{"compound": "clean Si(001)-2x1", "system": "reaction C2H2(g) → C2H2* (addition to dangling bonds; one C atom bonds to each site) at the two atoms of one dimer (bare Si and bare Si), 2.36 nm² supercell", "method": "transition-state theory on rev-vdW-DF2//r²SCAN+rVV10", "remark": "r2SCAN+rVV10 missed its lab check on barriers; a barrierless path may exist", "lg(k/s⁻¹), adsorbed state → TS, at 400 °C": 12.0, "lg(k/s⁻¹), adsorbed state → TS, at 600 °C": 12.1, "lg(k/s⁻¹), adsorbed state → TS, at 800 °C": 12.1, "lg(k/s⁻¹), adsorbed state → TS, at 1000 °C": 12.1}